Computed values

| Crystal | System | Method | Remark | Result |
|---|---|---|---|---|
| freestanding HfO2 thin film with (111) orientation and 5 cation layers derived from the R3 bulk structure | indices referred to a 5.1 × 5.1 × 5.1 Å cell, clean surfaces, faces labeled by the as-cut polarization | one-shot HSE06 on r2SCAN+rVV10 orbitals and geometries | not checked against measurements; the film left that phase as it relaxed, and what it became depends on the search; the k-mesh can miss a band edge | ionisation energy (polarization's positive face) 5.77 eV; ionisation energy (polarization's negative face) 8.03 eV; electron affinity (polarization's positive face) 1.71 eV; electron affinity (polarization's negative face) 3.97 eV; theoretical band gap (counting any surface states) 4.06 eV |
| isolated slab with 6 metal-atom layers built from bulk P21/c Hf0.5Zr0.5O2 in the (100) orientation | alternating Hf and Zr planes, 1 NH3 adsorbed per 27 Å² cell on each surface | one-shot HSE06 on r2SCAN+rVV10 orbitals and geometries | not checked against measurements; sensitive to the arrangement of H; the k-mesh can miss a band edge | ionisation energy (mean of both faces) 6.24 eV; electron affinity (mean of both faces) 1.06 eV; theoretical band gap (counting any surface states) 5.18 eV |
| free-standing (001) slab of polar orthorhombic (Pca21) ZrO2 with 8 cation layers | polarization along c, 1 F⁻ adsorbed on the positive surface and 1 O replaced by F on the negative surface per 27 Å² cell | r2SCAN+rVV10 | not checked against measurements; the k-mesh can miss a band edge | ionisation energy (polarization's positive face) 6.37 eV; ionisation energy (polarization's negative face) 7.30 eV; electron affinity (polarization's positive face) 2.70 eV; electron affinity (polarization's negative face) 3.63 eV; theoretical band gap (counting any surface states) 3.67 eV |